Simulation summary

MgVF5 (C2/c) | HSE | calculated electronic band gap 3.48 eV
Cs2NaNF6 (Fm-3m), at 6 GPa | DD-PBE0 | calculated electronic band gap 5.86 eV
PtCo3Pd (Imm2) | HISS | calculated electronic band gap 0.00 eV
HfS3 (P21/m), +3% uniaxial strain along [100], other dimensions held | SCAN0 | calculated electronic band gap 2.81 eV [experiment: unstrained HfS3 (ZrSe3 type, P21/m): optical gap 2.8 eV (optical absorption)]
CO2 (P4_2/mnm), at 4 GPa | SOGGA11-X | calculated electronic band gap 10.26 eV
Ti2Mn2Rh2AlGe (P-4m2) | HSE | calculated electronic band gap 0.00 eV
Mg4NiRhFe2Sb4 (I222) | r²SCAN | calculated electronic band gap 0.00 eV
Bi2Si3O9 (P63/m), -1.5% biaxial strain in the (10-10) plane | HSE | calculated electronic band gap 5.00 eV
Zr2MoGe6 (C222) | HSE | calculated electronic band gap 0.00 eV
La3CuSnSe7 (P6_3) | r²SCAN | calculated electronic band gap 1.60 eV
K2PdSe2 (Immm) | AM05 | calculated electronic band gap 0.71 eV
zinc-blende CdSe, +2.4% (110) biaxial strain, out-of-plane dimension fixed | GW (G₀W₀@HSE06) | calculated electronic band gap 1.64 eV [experiment: unstrained CdSe (sphalerite, F-43m): band gap 1.7 eV (300 K, direct)]
KRbCd2Sb2Cl12 (C2) | DFT-LDA | calculated electronic band gap 3.34 eV
Lu2GeTe (I-42d) | r2SCANh | calculated electronic band gap 1.07 eV
Au8SiGe3S12 (P1) | GGA-PBEsol | calculated electronic band gap 1.23 eV
Co2PtGeSi2 (P4/mmm), constrained to the Co2NiGeSi2 lattice | DFT-LDA | calculated electronic band gap 0.00 eV